First-principles data

Calculations on a complex of a missing O atom and H at an interstitial site in α-alumina (charge 0, spin 1/2, about C1 symmetry, nucleus: Al with 5 O at 1.87 to 2.02 Å, with the most spin) with DD-PBE0 on HSE06 geometries (remark: this charge is never the stable one; the isotropic part lacks core polarization) yield an isotropic component of the aluminum-27 hyperfine interaction of 822 MHz and a ²⁷Al anisotropic hyperfine constant b (A∥ = a + 2b) of 30.7 MHz.